crystal, symmetry, system, functional, remark, result
reaction Co(tmeda)Cl2* → Co(CH3N(CH2)CH2CH2N(CH3)CH3)Cl2* + H* on Si-terminated CoSi2(111) precovered with 6.1 Co per nm², -, "1.49 nm² cell, tmeda: tetramethylethylenediamine", harmonic transition-state theory on rev-vdW-DF2, "this method missed its lab check on clean surfaces' barriers; an adsorbed state may be short-lived; the barrier may be too high, as the path starts above the reactants' lowest state; may be too fast, as any rise to the separated fragments isn't counted", log10(kf/s⁻¹) at 200 °C 3.2; log10(kf/s⁻¹) at 300 °C 4.6; log10(kf/s⁻¹) at 400 °C 5.6
LaF3(0001) slab, -, "reaction La* + 3 F* + 3 H2O(g) → La vacancy + La(OH)3(g) + 3 HF(g) at a top La atom (originally bonded to 9 F), 1.33 nm² slab cell", rev-vdW-DF2//r²SCAN+rVV10, r2SCAN+rVV10 missed its lab check on which materials etch, overall ΔE per removed atom 7.44 eV
HfSiO4, I41/amd, "Cu on Hf's site, charge -1, spin 1, about C2v symmetry, nucleus: O with 1 Si at 1.63 Å, 1 Cu at 2.00 Å and 1 Hf at 2.14 Å, 2.0 Å from the atom with the most spin, mean of 2 alike", r²SCAN on HSE06 geometries, in a test radical the isotropic part was over 25% off the all-electron value, Fermi contact hyperfine coupling a_iso of ¹⁷O -32.8 MHz; ¹⁷O anisotropic hfi parameter (A∥ − a)/2 -19.5 MHz
(001)-oriented polar orthorhombic Hf0.5Zr0.5O2 (space group Pca2_1) between short-circuited oxygen-terminated RuO2(100) electrodes, -, "8 cation planes thick, ordered alloy, rutile RuO2 strained to fit the film, abrupt single-domain model, polarization counted from cubic fluorite, with 1/2 O removed for each outermost cation at its top interface, polarized away from the top interface, at the interface that the polarization points away from", r²SCAN+rVV10, not checked against measurements; the film reconstructed here, "interfacial Zr–O contact density (Zr in the film, O in the electrode) 6.3 per nm²; min. contact length (film Zr to electrode O) 1.99 angstrom; interatomic distance averaged over Zr(film)···O(electrode) contacts 2.26 angstrom; interfacial O–Ru contact density (O in the film, Ru in the electrode) 5.0 per nm²; min. contact length (film O to electrode Ru) 2.00 angstrom; interatomic distance averaged over O(film)···Ru(electrode) contacts 2.05 angstrom"